compound & system & theory & remark & result \\
\hline
the reaction Ru(C6H6)(chd)* + O* → Ru(cyclo[CCHCHCHCHCH])(chd)* + OH* on Ru(10-15) & chd: 1,3-cyclohexadiene & harmonic transition-state theory on optB88-vdW//rev-vdW-DF2 & the same calculation in rev-vdW-DF2 missed its lab check on barriers & base-10 logarithm of the per-site forward rate constant in s⁻¹ at 200 °C and unit coverages 1.8; base-10 logarithm of the per-site forward rate constant in s⁻¹ at 300 °C and unit coverages 3.9; base-10 logarithm of the per-site forward rate constant in s⁻¹ at 400 °C and unit coverages 5.4; common logarithm of the rate constant of the back reaction in s⁻¹ per site, at 300 °C and unit coverages -10.2 \\
the reaction CCHCHCHCHCC* → CCCHCHCHCC* + H* on Mo(110) & - & harmonic transition-state theory on r2SCAN+rVV10//rev-vdW-DF2 & the same calculation in rev-vdW-DF2 missed its lab check on barriers & log10 of the forward rate constant in s⁻¹ at 200 °C 4.5; log10 of the forward rate constant in s⁻¹ at 300 °C 6.0; log10 of the forward rate constant in s⁻¹ at 400 °C 7.1; common logarithm of the rate constant of the back reaction in s⁻¹ per site, at 300 °C and unit coverages 2.9 \\
the reaction NH2NH* → NH2* + NH* on Rh(111) & - & harmonic transition-state theory on RPBE//rev-vdW-DF2 & - & log10 of the forward rate constant in s⁻¹ at 200 °C 7.1; log10 of the forward rate constant in s⁻¹ at 300 °C 8.3; log10 of the forward rate constant in s⁻¹ at 400 °C 9.1; common logarithm of the rate constant of the back reaction in s⁻¹ per site, at 300 °C and unit coverages -2.8 \\
CHNH2(ads) → CHNH(ads) + H(ads) on Si-terminated CoSi2(111) & - & harmonic transition-state theory on optB88-vdW//rev-vdW-DF2 & the same calculation in rev-vdW-DF2 missed its lab check on barriers & log10 of the forward rate constant in s⁻¹ at 200 °C 6.1; log10 of the forward rate constant in s⁻¹ at 300 °C 7.6; log10 of the forward rate constant in s⁻¹ at 400 °C 8.6; common logarithm of the rate constant of the back reaction in s⁻¹ per site, at 300 °C and unit coverages 4.0 \\
the reaction IrF6* + BH2* → IrF5* + BH2F* on Ir(111) & - & harmonic transition-state theory on rev-vdW-DF2 & this method missed its lab check on barriers; a reactant or product has no intact minimum; further bonds break past the saddle & base-10 logarithm of the per-site forward rate constant in s⁻¹ at 200 °C and unit coverages 8.4; base-10 logarithm of the per-site forward rate constant in s⁻¹ at 300 °C and unit coverages 9.1; base-10 logarithm of the per-site forward rate constant in s⁻¹ at 400 °C and unit coverages 9.6 \\
the reaction SiHF3* → SiHF2* + F* on Si-terminated C49-TiSi2(021) (axes a < c < b) & - & harmonic transition-state theory on optB88-vdW//rev-vdW-DF2 & the same calculation in rev-vdW-DF2 missed its lab check on barriers & log10 of the forward rate constant in s⁻¹ at 200 °C 5.7; log10 of the forward rate constant in s⁻¹ at 300 °C 6.7; log10 of the forward rate constant in s⁻¹ at 400 °C 7.4; common logarithm of the rate constant of the back reaction in s⁻¹ per site, at 300 °C and unit coverages 5.2; common logarithm of the reaction probability per molecule striking the surface from the gas at 300 °C -6.4 \\
the reaction COOH* → CO* + OH* on Si-terminated Mo5Si3(110) & - & harmonic transition-state theory on optB88-vdW//rev-vdW-DF2 & the same calculation in rev-vdW-DF2 missed its lab check on barriers & log10 of the forward rate constant in s⁻¹ at 200 °C 9.7; log10 of the forward rate constant in s⁻¹ at 300 °C 10.4; log10 of the forward rate constant in s⁻¹ at 400 °C 10.8; common logarithm of the rate constant of the back reaction in s⁻¹ per site, at 300 °C and unit coverages 0.0 \\
splitting of adsorbed Ta(NH2)I2 into adsorbed Ta(NH)I2 and one hydrogen adatom on the nitrogen-terminated (10-11) plane of epsilon-phase TaN & - & harmonic transition-state theory on optB88-vdW//rev-vdW-DF2 & the same calculation in rev-vdW-DF2 missed its lab check on barriers & log10 of the forward rate constant in s⁻¹ at 200 °C 6.1; log10 of the forward rate constant in s⁻¹ at 300 °C 7.3; log10 of the forward rate constant in s⁻¹ at 400 °C 8.1; common logarithm of the rate constant of the back reaction in s⁻¹ per site, at 300 °C and unit coverages -6.2 \\